Calculated properties

According to ωB97X-D3(BJ), gaseous Cr(CO)4(SMe2)⁺ (doublet, cation of: tetracarbonyl(dimethyl sulfide)chromium) (remark: a ground state's spin is unsure) has a Cr Hirshfeld charge of 0.34 e, a lowest sum of C and O Hirshfeld charges within one carbonyl ligand of 0.03 e, a most positive Hirshfeld charge on a single CO ligand of 0.12 e, a Hirshfeld fragment charge of the dimethyl sulphide ligand of 0.39 e, a Hirshfeld spin on Cr of 0.92 and a lowest integrated Hirshfeld spin density on a single carbonyl ligand of -0.03.